Computed values

PBEsol run on wurtz-stannite Cu2HgSiS4, antimony dopant on a sulfur site (Sb_S) (site 3 of 3), 1-in-16 replacement finished: total spin magnetic moment of the cell = 0.926 μB, largest atomic spin magnetic moment = 0.147 μB
HISS run on huntite-type EuAl3B4O12, nitrogen dopant on an oxygen site (N_O) (site 2 of 3), 1-in-24 replacement finished: total spin magnetic moment of the cell = 11 μB, largest atomic spin magnetic moment = 5.951 μB
optPBE-vdW run on MgNi4O8 (R-3m, No. 166), phosphorus dopant on an oxygen site (P_O) (3-fold site), 1-in-16 replacement (remark: not the ground state; doubtful: the moment doesn't fit the electron count, so bands are partly filled on this k-mesh) finished: total spin magnetic moment of the cell = 3.461 μB, largest atomic spin magnetic moment = 1.471 μB
r2SCAN run on OsCd2C6N6 (P-31m), neutral N vacancy, 30-atom cell finished: total spin magnetic moment of the cell = 1 μB, largest atomic spin magnetic moment = 0.323 μB
PBEsol run on InMnGaF6 (P312), neutral F interstitial, 27-atom cell finished: total spin magnetic moment of the cell = 14 μB, largest atomic spin magnetic moment = 4.081 μB
PBEsol run on ilmenite-type CuVO3 (R-3, No. 148), antimony dopant on a copper site (Sb_Cu), 1-in-8 replacement finished: total spin magnetic moment of the cell = 1.999 μB
r²SCAN+rVV10 run on CrTe2I (C2/m, No. 12), neutral chromium vacancy defect (Vac_Cr), supercell of 24 atoms (remark: doubtful) finished: total spin magnetic moment of the cell = 12.02 μB, largest atomic spin magnetic moment = 3.315 μB
LDA run on Mg2SnZnO4 (Pmm2, No. 25), aluminum dopant on a zinc site (Al_Zn), 1-in-4 replacement (remark: doubtful) finished: total spin magnetic moment of the cell = 0.001 μB, largest atomic spin magnetic moment = 0.000 μB
PBEsol run on CsClF2 (C2/m, No. 12), neutral interstitial chlorine (Cl_i), supercell of 32 atoms finished: total spin magnetic moment of the cell = 1 μB, largest atomic spin magnetic moment = 0.489 μB
r²SCAN+rVV10 run on Mg2Y3CrS8 (R-3m, No. 166), neutral sulfur vacancy defect (Vac_S) (next to 1 Mg and 3 Y), supercell of 28 atoms finished: total spin magnetic moment of the cell = 6 μB, largest atomic spin magnetic moment = 2.962 μB
r²SCAN+D3(BJ)-ATM run on Al2BP2As (P3m1, No. 156), neutral arsenic vacancy defect (Vac_As), supercell of 54 atoms finished: total spin magnetic moment of the cell = 1 μB, largest atomic spin magnetic moment = 0.174 μB
r²SCAN+D4 run on Ga2AlBN4 (P-42m, No. 111), neutral interstitial nitrogen (N_i), supercell of 32 atoms finished: total spin magnetic moment of the cell = 1 μB, largest atomic spin magnetic moment = 0.422 μB
r2SCAN run on ordered Sc0.2Al0.8N (Cm, No. 8), silicon dopant on a nitrogen site (Si_N) (site 4 of 5), 1-in-15 replacement finished: total spin magnetic moment of the cell = 1 μB, largest atomic spin magnetic moment = 0.273 μB
PBEsol run on fergusonite LaNbO4 (C2/c), K substituting for La, 1 in 4 finished: total spin magnetic moment of the cell = 1.963 μB, largest atomic spin magnetic moment = 0.472 μB
MS1 run on Na2MnSnBr6 (R3, No. 146), neutral sodium antisite on the tin site (Na_Sn), supercell of 40 atoms finished: total spin magnetic moment of the cell = 19 μB, largest atomic spin magnetic moment = 4.473 μB
PBEsol run on ScAu3O6 (P-1, No. 2), phosphorus dopant on an oxygen site (P_O) (site 2 of 3), x_P = 5.56% finished: total spin magnetic moment of the cell = 1 μB, largest atomic spin magnetic moment = 0.302 μB
PBEsol run on CuC4N2H4Cl2, zinc dopant on a copper site (Zn_Cu) in a sheet, 1-in-4 replacement (remark: doubtful: two programs disagree under PBEsol) finished: total spin magnetic moment of the cell = 3 μB, largest atomic spin magnetic moment = 0.537 μB
BEEF-vdW run on CaMnC2O6 (R-3, No. 148), bismuth dopant on a manganese site (Bi_Mn), 1-in-4 replacement finished: total spin magnetic moment of the cell = 16 μB, largest atomic spin magnetic moment = 4.550 μB
r2SCAN run on BaZrGeO5 (C2/c, No. 15), bismuth dopant on a germanium site (Bi_Ge), 1-in-4 replacement finished: total spin magnetic moment of the cell = 1 μB, largest atomic spin magnetic moment = 0.231 μB
DD-RSH-CAM run on α-RbN3, radium dopant on a rubidium site (Ra_Rb), 1-in-8 replacement (remark: doubtful) finished: total spin magnetic moment of the cell = 0.250 μB, largest atomic spin magnetic moment = 0.027 μB
PBEsol+SOC run on In2Al2NP3 (Pmm2), neutral Al vacancy, 32-atom cell (remark: doubtful) finished: total spin magnetic moment of the cell = 0.177 μB, largest atomic spin magnetic moment = 0.025 μB
PBEsol run on orthorhombic-II HfO2, iron dopant on a hafnium site (Fe_Hf), 1-in-8 replacement finished: total spin magnetic moment of the cell = 4 μB, largest atomic spin magnetic moment = 2.818 μB
LDA+U run on Na2NiPbO4 (P2/m), F substituting for O (next to 3 Na, 2 Ni and 1 Pb), 12.5% F (remark: doubtful: the moment doesn't fit the electron count, so bands are partly filled on this k-mesh) finished: total spin magnetic moment of the cell = 4.263 μB, largest atomic spin magnetic moment = 1.688 μB
r2SCAN run on TlAu3O6 (C2/m, No. 12), manganese dopant on a gold site (Mn_Au) (site 2 of 2), 1-in-9 replacement finished: total spin magnetic moment of the cell = 4 μB, largest atomic spin magnetic moment = 3.330 μB